Simulation summary

Q: What does DFT (LDA) give for the neutral point defect V_Se in ordered MoSSe0.5Te0.5 (No. 156) (24-atom supercell, referenced to the pure elements)?
A: The defect formation energy is 3.15 eV.

Q: What does DFT (r2SCAN) give for NbMoS4 (P-3m1) (remark: doubtful)?
A: The DOS near EF (about ±0.4 eV) is 0.338 states/eV per atom.

Task: estimate the DFT (r2SCAN) result for the neutral point defect V_Al (site 5 of 5) in NbMoAl10 (No. 149) (36-site supercell).
Answer: average nearest-neighbor outward relaxation at the defect site -0.007 angstrom and largest host-atom relaxation distance 0.108 angstrom

Q: What does DFT-PBE give for the point defect Cl_Se in GeSe2 (No. 122) (on 1 of 16 sublattice sites)?
A: The cell spin magnetic moment is 1 Bohr magnetons and the largest on-site spin moment is 0.076 Bohr magnetons.